Si(111), with one F on each top Si atom, etch step (*Si)3SiF + H2O(g) → (*Si)3Si(OH) + HF(g) (H2O replacing F), 1.15 nm² cell / HSE06-D3(BJ)//r²SCAN+rVV10 with a CCSD(T) cluster correction (remark: not checked against measurements) / initial-state adsorption energy Ead (negative for binding) -0.18 eV / ΔE (separated reactants → separated products) 0.25 eV / reaction energy from separated reactants to adsorbed products 0.11 eV / desorption energy of the gas-phase product 0.13 eV
OH-covered amorphous SiO₂ (4.1 nm⁻²), etch step (*O)3Si(OH) + HF(g) → (*O)3SiF + H2O(g) (HF replacing OH), at a site where one Si atom starts bonded to O at 1.59, O at 1.61, O at 1.64, O at 1.65 Å, 1.45 nm² cell / HSE06-D3(BJ)//r²SCAN+rVV10 (remark: not checked against measurements; one patch of a glass that a learned potential made; one site of one small amorphous model; the surface is metastable, as it has a lower form) / binding energy of the reactant on the surface before reaction (negative if bound) -0.69 eV / ΔE_rxn (separated reactants → separated products) -0.07 eV / overall reaction energy at the most favorable site found, separated reactants to separated products -0.24 eV / reaction energy from the separated reactants to the adsorbed products, before desorption -0.72 eV / desorption energy (E_des) of the gas-phase product 0.65 eV